Computed values

Crystal, Symmetry, Method, Calculated band gap E_g [eV]
Ga2(NH2)F5, C2, HSE, 5.86
KZnAs, P6_3/mmc, r2SCAN+rVV10, 0.88